| Compound | Symmetry | Case | Theory | Remark | Result |
|---|---|---|---|---|---|
| Ca2K5P3 | I4/mmm | - | DFT (r2SCAN) | - | atomic volume 31 Å^3/atom |
| Ni3Fe2 | C2/m | (100)-oriented surface, 3.5 Å film | DFT (r2SCAN) | - | work function Φ 4.6 eV |
| ordered TlSe0.125S0.5Te0.375 | Cmm2 | neutral selenium-on-sulfur antisite defect (site 1 of 3), 32-atom cell | DFT (PBEsol) | - | average outward displacement of the defect's nearest neighbors 0.018 Å; maximum atomic displacement in the host lattice 0.060 Å |
| β-NaFeO2-type MgSiN2 | - | (010)-oriented surface, 6.5 Å film | HSE06@PBE | - | electron affinity 2.3 eV |
| CuNa2LiSe2 | P-6m2 | chlorine substituting for selenium (next to 3 Li), 12.5% Cl | r²SCAN+rVV10 | doubtful | total spin moment ms of the cell 0.185 Bohr magnetons; highest spin moment of any atom 0.009 Bohr magnetons |
| ordered AlP0.4As0.4Sb0.2 | Imm2 | neutral native antimony interstitial, 30-atom cell | PBE0 | doubtful: a missing or small moment may come from starting with too little spin, or none | computed maximum bandgap in the neighbourhood of the Fermi energy 0.306 eV; computed HOMO-LUMO energy gap ΔEHL 0.000 eV; total spin moment ms of the cell 0.000 Bohr magnetons; highest spin moment of any atom 0.000 Bohr magnetons |
| ZrHf2Se6 | - | 2D sheet | DFT (PBE) | - | ionization potential 5.5 eV |
| AlCu | P4/mmm | (110) surface, 18.0 Å film | DFT (PBEsol) | - | DOS near EF (about ±0.2 eV) 0.338 states/eV per atom |